Computed values

P-3m1 SnS2(0001) on Fm-3m HfO2(111)
functional: r2SCAN+rVV10
W_sep: 0.450 J/m2
d_min (film–substrate): 3.23 Å
interfacial dipole energy: -0.570 eV

NbN(10-10) (P-6m2)/RhSi(100) (P213) interface
functional: r2SCAN+rVV10
W_sep: 2.09 J/m2
d_min (film–substrate): 1.80 Å
contact potential difference Φ(NbN) − Φ(RhSi): 0.869 eV

Ba2ZnBi2(010) (Ibam)/SrO2(001) (I4/mmm) interface
functional: r2SCAN+rVV10
W_sep: 1.13 J/m2
d_min (film–substrate): 2.13 Å
interfacial dipole energy: -0.884 eV

BaPd(010) (Cmcm)/YB12(110) (Fm-3m) interface, lattice match 2
functional: r2SCAN+rVV10
W_sep: 2.09 J/m2
d_min (film–substrate): 2.12 Å
contact potential difference Φ(BaPd) − Φ(YB12): -3.19 eV

CsF(100) (Fm-3m)/Ba2CaWO6(110) (I4/m) interface
functional: r2SCAN+rVV10
W_sep: 1.35 J/m2
d_min (film–substrate): 2.15 Å
interfacial dipole energy: -1.32 eV

F-43m InAs(111)A on P-3m1 MgBe2N2(0001)
functional: r2SCAN+rVV10
W_sep: 0.505 J/m2
d_min (film–substrate): 2.73 Å
interfacial dipole energy: 0.725 eV

NiSb(10-11) (P63/mmc)/ZnS(110) (F-43m) interface
functional: r2SCAN+rVV10
remark: this method failed a lab check: work of separation
W_sep: 0.894 J/m2

F-43m AlAs(110) on F-43m GaN(110)
functional: r2SCAN+rVV10
W_sep: 1.75 J/m2
d_min (film–substrate): 1.85 Å
interfacial dipole energy: 0.180 eV

NiSi2(111) (Fm-3m)/CrB(111) (Cmcm) interface
functional: r2SCAN+rVV10
W_sep: 3.01 J/m2
d_min (film–substrate): 2.01 Å
contact potential difference Φ(NiSi2) − Φ(CrB): -0.493 eV

GaN(10-10) (P63mc)/BeO(0001)A (P63mc) interface
functional: r2SCAN+rVV10
W_sep: 1.53 J/m2
d_min (film–substrate): 1.71 Å
interfacial dipole energy: 1.20 eV

NaF(100) (Fm-3m)/K2PtCl4(001) (P4/mmm) interface
functional: r2SCAN+rVV10
W_sep: 0.204 J/m2
d_min (film–substrate): 2.62 Å
interfacial dipole energy: 1.05 eV

SrHfO3(001) (Pnma)/ZnAl2O4(110) (Fd-3m) interface
functional: r2SCAN+rVV10
W_sep: 3.02 J/m2
d_min (film–substrate): 1.81 Å
interfacial dipole energy: -1.21 eV

TiW(100) (Fd-3m) [bcc (100)]/KBr(100) (Fm-3m) interface
functional: r2SCAN+rVV10
remark: this method failed a lab check: work of separation
W_sep: 0.621 J/m2

CaF2(111) (Fm-3m)/RbPrSe2(0001) (R-3m) interface
functional: r2SCAN+rVV10
W_sep: 0.136 J/m2
d_min (film–substrate): 2.91 Å
interfacial dipole energy: 0.143 eV

CrO2(100) (P42/mnm)/BaPd(010) (Cmcm) interface
functional: r2SCAN+rVV10
W_sep: 2.78 J/m2
d_min (film–substrate): 2.20 Å
contact potential difference Φ(CrO2) − Φ(BaPd): 4.35 eV

BaGeF6(11-20) (R-3m)/SrSiO3(10-1) (C2/c) interface
functional: r2SCAN+rVV10
W_sep: 0.568 J/m2
d_min (film–substrate): 2.51 Å
interfacial dipole energy: 0.00515 eV

Pnnm OsP2(010) on Cmcm MgTi2O5(001)
functional: r2SCAN+rVV10
W_sep: 0.918 J/m2
d_min (film–substrate): 2.60 Å
interfacial dipole energy: 1.55 eV

TiSi2(021) (Cmcm)/MgO(100) (Fm-3m) interface
functional: r2SCAN+rVV10
remark: this method failed a lab check: work of separation
W_sep: 0.698 J/m2

PdCoO2(01-12) (R-3m)/Sm(0001) (P63/mmc) interface
functional: r2SCAN+rVV10
W_sep: 4.35 J/m2
d_min (film–substrate): 2.16 Å
contact potential difference Φ(PdCoO2) − Φ(Sm): 1.63 eV

F-43m ZnS(110) on Pnma CsPbBr3(010)
functional: r2SCAN+rVV10
W_sep: 0.472 J/m2
d_min (film–substrate): 2.57 Å
interfacial dipole energy: 0.266 eV

ThO2(110) (Fm-3m)/La2O3(110) (Ia-3) interface
functional: r2SCAN+rVV10
W_sep: 2.49 J/m2
d_min (film–substrate): 2.30 Å
interfacial dipole energy: 0.686 eV

Pm-3m TiRu(110) on P42/nmc ZrO2(100)
functional: r2SCAN+rVV10
remark: this method failed a lab check: work of separation
W_sep: 2.07 J/m2

BiNbO4(010) (Pnna)/SnNb2O6(100) (C2/c) interface
functional: r2SCAN+rVV10
W_sep: 1.69 J/m2
d_min (film–substrate): 2.12 Å
interfacial dipole energy: -1.55 eV

W(110) in contact with TaN(10−10) (tungsten carbide structure)
functional: r2SCAN+rVV10
W_sep: 3.62 J/m2
adhesion energy W_ad (capped at twice the metal's surface energy): 3.62 J/m2
equilibrium wetting angle θ_eq: 94.3 deg
interface spacing: 1.82 Å

R-3c Ga2O3(0001) on R-3c Al2O3(0001)
functional: r2SCAN+rVV10
W_sep: 4.01 J/m2
d_min (film–substrate): 1.97 Å
interfacial dipole energy: -0.302 eV

PbF2(111) (Fm-3m)/InP(111)A (F-43m) interface, lattice match 3
functional: r2SCAN+rVV10
W_sep: 0.750 J/m2
d_min (film–substrate): 2.27 Å
interfacial dipole energy: -0.394 eV

Co2FeAl(110) (Fm-3m)/CaTiO3(001) (Pnma) interface
functional: r2SCAN+rVV10
remark: this method failed a lab check: work of separation
W_sep: 1.12 J/m2

Nd2O2Te(103) (I4/mmm)/InP(110) (F-43m) interface
functional: r2SCAN+rVV10
W_sep: 0.713 J/m2
d_min (film–substrate): 2.21 Å
interfacial dipole energy: -0.857 eV

KMgF3(100) (Pm-3m)/LaOF(001) (P4/nmm) interface
functional: r2SCAN+rVV10
W_sep: 1.47 J/m2
d_min (film–substrate): 1.88 Å
interfacial dipole energy: -1.88 eV

LiF(100) (Fm-3m)/Sr2Sn(001) (Pnma) interface
functional: r2SCAN+rVV10
W_sep: 0.324 J/m2
d_min (film–substrate): 2.70 Å
interfacial dipole energy: -1.37 eV

Na2Pt(OH)6 bilayer
functional: r2SCAN+rVV10
work of separation W_sep: 0.560 J/m2
shear-mode force constant per unit area: 163 GPa/nm
interlayer gap between outermost atomic planes: 0.874 Å

F-43m AlAs(110) on I-42d CuAlSe2(110)
functional: r2SCAN+rVV10
W_sep: 1.52 J/m2
d_min (film–substrate): 2.33 Å
interfacial dipole energy: -0.0816 eV